Formula & Space group & Theory & Result \\
\hline
Mg$_4$Ir$_7$Sb$_6$ & Im$\bar{3}$m, #229 & r²SCAN & electric field gradient (EFG) V$_{zz}$ at magnesium nuclei 3.09 ×10²¹ V/m²; η$_Q$(Mg) 0.00; Mg NQCC (absolute value) 14.9 MHz; highest-frequency Mg NQR line 4.46 MHz; electric field gradient (EFG) V$_{zz}$ at antimony nuclei -2.61 ×10²¹ V/m²; η$_Q$(Sb) 0.00 \\
K3NaFeCl6 & C2/c & r²SCAN+U+rVV10 & electric field gradient (EFG) V$_{zz}$ at sodium nuclei -0.61 ×10²¹ V/m²; η$_Q$(Na) 0.07; Na NQCC (absolute value) 1.53 MHz; highest-frequency Na NQR line 0.767 MHz; electric field gradient (EFG) V$_{zz}$ at iron nuclei 20.3 ×10²¹ V/m²; η$_Q$(Fe) 0.10 \\